| formula | space group | functional | result |
|---|---|---|---|
| cubic ScCo4In | F-43m, no. 216 | DFT-r2SCAN | unscreened plasma energy of the conduction electrons 3.89 eV; lowest volume plasmon energy E_p 14.29 eV; localized surface plasmon resonance quality factor −ε_1/ε_2 at 633 nm 0.19; solar absorptance of an opaque sample 39 %; luminous transmittance of a 10 nm thick film 23 %; average imaginary part of the interband relative permittivity (800–2500 nm) 44 |
| Sc8MgC5 | C2/m | DFT-r2SCAN | unscreened plasma energy of the conduction electrons 1.37 eV; lowest bare plasma energy over all polarisations 0.79 eV; lowest volume plasmon energy E_p 12.29 eV; solar absorptance of an opaque sample 58 %; luminous transmittance of a 10 nm thick film 38 %; spectral width of the hyperbolic regime 0.00 eV |
| hexagonal Sc3Au2Hg3 | P-62m, no. 189 | DFT-r2SCAN | unscreened plasma energy of the conduction electrons 4.74 eV; lowest bare plasma energy over all polarisations 3.79 eV; lowest volume plasmon energy E_p 5.29 eV; localized surface plasmon resonance quality factor −ε_1/ε_2 at 633 nm 0.22; solar absorptance of an opaque sample 38 %; luminous transmittance of a 10 nm thick film 30 % |
| trigonal Y2ZrRh3 | P-3m1, no. 164 | DFT-r2SCAN | unscreened plasma energy of the conduction electrons 4.67 eV; lowest bare plasma energy over all polarisations 4.52 eV; lowest volume plasmon energy E_p 11.43 eV; localized surface plasmon resonance quality factor −ε_1/ε_2 at 633 nm 0.13; solar absorptance of an opaque sample 44 %; luminous transmittance of a 10 nm thick film 37 % |